Calculated properties

Compound	Space group	System	Method	Remark	Result
Li2W2O7	P-1	Zn on the Li site, site multiplicity 2, Wyckoff letter i, coordinates 0.14, 0.5, 0.77	r²SCAN with HSE06 band edges	further charges may be stable	ZPL for capture of a valence-band hole (initial charge state 0) 3.67 eV; reorganization energy for hole capture by the q = 0 defect 1.04 eV; average phonon energy for hole capture in charge state 0 77 meV; Huang–Rhys factor S (lower bound, hole capture, q = 0) 13.5; classical hole capture barrier (q = 0) 1.65 eV; PL peak position for radiative hole capture by the 0 charge state 2.63 eV
baddeleyite (ZrO2)	-	N–vacancy defect pair (N_{O}–V_{O})	DFT (r2SCAN)	the host may rearrange around N_O–v_O(+7); N_O–v_O(+7) may not be converged; N_O–v_O(+6) may not be converged	(+7/+6) charge transition level above the VBM -0.12 eV